According to r2SCAN meta-GGA, Cs4AsI (space group Imma) has a relative energy E_rel (reference: R-3m ordering) of -5.862 meV/atom.

At the RPA@r²SCAN level, SrScS2 (space group P4/mmm) shows a relative energy E_rel (reference: R-3m ordering) of 138.5 meV/atom.

At the DFT-LDA level, AgYPo2 (space group Fd-3m) (remark: doubtful: it includes the strain energy of another functional's geometry) shows a relative energy E_rel (reference: R-3m ordering) of 1.763 meV/atom.

According to DFT (PBEsol), Pb4STe3 (space group R-3m) (ordered, space group R3m, 25% unlike pairs) has a relative energy E_rel (reference: R-3m ordering) of 0.088 meV/atom.

At the r2SCAN meta-GGA level, La2AsBi (space group Imma) shows a relative energy E_rel (reference: R-3m ordering) of 26.27 meV/atom.

At the MACE-MPA-0 (machine-learned potential) level, Na2BrI (space group R-3m) (ordered, space group P2/m, 50% unlike pairs) shows a relative energy E_rel (reference: R-3m ordering) of 0.000 meV/atom.

According to DFT-LDA, ThBi (space group Imma) (remark: doubtful: it includes the strain energy of another functional's geometry) has a relative energy E_rel (reference: R-3m ordering) of -82.76 meV/atom.

At the MS2 level, Pb2SnCdTe4 (space group R3m) (ordered, space group R3m, 30% unlike pairs) (remark: doubtful: it includes the strain energy of another functional's geometry) shows a relative energy E_rel (reference: R-3m ordering) of 2.238 meV/atom.

According to HSE06 hybrid DFT, IrCo2AgAl4 (space group C2/m) (ordered variant in C2/m) (remark: doubtful: it includes the strain energy of another functional's geometry) has a relative energy E_rel (reference: R-3m ordering) of -20.26 meV/atom.

According to TPSSh, SnGeSe2 (space group Imma) (remark: doubtful: it includes the strain energy of another functional's geometry) has a relative energy E_rel (reference: R-3m ordering) of 5.387 meV/atom.

According to HSE06 hybrid DFT, La2AsSb (space group Imma) (remark: doubtful: it includes the strain energy of another functional's geometry) has a relative energy E_rel (reference: R-3m ordering) of 15.68 meV/atom.

At the MACE-MPA-0 (machine-learned potential) level, LaTlS2 (space group P2/m) (P2/m order with 67% unlike pairs) shows a relative energy E_rel (reference: R-3m ordering) of 201.8 meV/atom.